DFT results

Formula	Symmetry	System	Functional	Remark	Result
V₅B₂Ge	I4/mcm, no. 140	neutral v_V defect (14-fold site), 32-atom cell	DFT (r2SCAN)	-	mean outward shift of the defect site's first shell of neighbours -0.025 Å; largest shift of a host atom 0.101 Å
Sr₂Cu₂CoO₂S₂	I4/mmm, no. 139	(100) surface, 3.8 Å film	HSE12	-	net moment 0.31 μB/atom
HfTaC₂	P4/nmm, no. 129	(110) surface, 9.0 Å film	SG4	doubtful: it includes the strain energy of another functional's geometry	surface energy 1.84 J/m2
In2TeSe	Cm	sheet, 2 layers	HSE06+D3	doubtful	electron affinity 3.83 eV
TaW3S7Se	Pm	neutral Cu interstitial, 24-atom cell	rev-vdW-DF2	-	density of states within about 0.4 eV of the Fermi level 0.140 states/eV per atom
karelianite (V₂O₃)	-	(112̄0) surface, 4.8 Å film	r2SCAN+D3(BJ)	-	density of states within about 0.2 eV of the Fermi level 0.255 states/eV per atom; spin polarisation near the Fermi level 100 %; largest spin moment on one atom 1.909 μB
ZrTiGeSi₃	C222₁, no. 20	neutral V_Si defect (14-fold site), 36-atom cell, from the pure elements	r2SCAN+rVV10	doubtful: it includes the strain energy of another functional's geometry	defect formation energy 2.24 eV
HfTi₂SiC₄	P3m1, no. 156	In_Ti defect (site 1 of 2), 1 in 8	HISS	doubtful	calculated widest gap near the Fermi level 1.012 eV